Calculated properties

Formula  Symmetry  Case  Theory  Remark  Substitutional energy [eV]
MoRuAl4  #65  In at the Al position (next to 9 Al, 2 Mo and 3 Ru), 1 in 24  MACE-MPA-0 (machine-learned potential)  -  1.3
Li2MgSi  #215  Pt at the Li position (site 1 of 3), 1 in 16  DFT (r2SCAN)  -  -0.8
ordered Sn0.25Si0.75C  #215  Al at the Sn position, 1 in 8  DFT (LDA)  -  -0.9
GST-124 (GeSb2Te4)  #166  Al at the Ge position, 1 in 4  DFT-PBE  -  -0.7
InBN2  #115  Cd at the In position, 1 in 8  DFT-PBE  -  0.8
zinc-blende cadmium(II) selenide  -  Al at the Cd position, 1 in 16  RPBE  doubtful: it includes the strain energy of another functional's geometry  0.3
Co2PtPdSi2  #115  Au at the Pd position, 1 in 4  DFT-PBE  -  0.9
ordered Hf0.25Zr0.75N  #221  Ta at the Hf position, 1 in 4  rev-vdW-DF2  doubtful: it includes the strain energy of another functional's geometry  1.8